Formula  System  Theory  Remark  Result
thermal ALD of molybdenum films on Mo(110) from Mo(C$_6$H$_6$)(CO)$_3$, with NH$_3$ as the second reactant  doses: 10 Pa for 2 s then 100 Pa for 10 s, with 5 s purges  a mean-field microkinetic model on rev-vdW-DF2 (worse than guessing on published processes)  this model missed its lab check; the model has no sink for the precursor's carbon, so any that stays limits growth; self-limited growth, with solid C favoured; the precursor alone deposits more if its residues can form a compound  net GPC (Mo, 400 °C) 0.22 atoms/nm²
Si(100)-2×1 fully covered by H–Si–Si–NH$_2$ dimers with the same orientation along the row  reaction Si-H* + SiMe3(NMe2) → Si-SiMe3* + HNMe2 (SiMe3(NMe2) = (dimethylamino)trimethylsilane), 1.18 nm² cell, gas at 10 Pa  transition-state theory on HSE06-D3(BJ)//r2SCAN+rVV10  r2SCAN+rVV10 missed its lab check on sticking probabilities; a higher saddle may lie on the way; the saddle covers only part of the step; with estimated vibrations  log10 of the net rate per site in s⁻¹ at 150 °C, ignoring competing reactions -13.6; log10 of the net rate per site in s⁻¹ at 250 °C, ignoring competing reactions -11.7; log10 of the net rate per site in s⁻¹ at 350 °C, ignoring competing reactions -10.3; log10 of the net rate per site in s⁻¹ at 450 °C, ignoring competing reactions -9.3
aqueous conversion of [WO(O2)2(OH)2]²⁻ (distorted pentagonal bipyramidal, singlet, ligand bound by 4 O) to [WO2(O2)2]²⁻ (pentagonal pyramidal, singlet, ligand bound by 4 O)  balanced by liquid water; ligand, in any protonation state: peroxide  ωB97M-V/SMD//B3LYP-D4 with no outer waters  not checked against measurements  ΔG⦵ at 25 °C -5.8 kJ mol⁻¹
180° wall between polar domains on the (21$\bar{3}$0) plane of wurtzite GaN  an IDB* with a kink every 2½ cells, whose step moves those kinks, at +4% biaxial strain across the polar axis  r2SCAN+rVV10  not checked against measurements; small changes of the gap are unreliable  theoretical band gap E$_g$ (of a single domain, on the supercell's k-mesh) 1.83 eV; theoretical band gap E$_g$ (with the walls, on the supercell's k-mesh) 1.81 eV; E$_{VBM}$ − E$_{VBM}$(single domain) 0.03 eV; CBO relative to a single domain 0.00 eV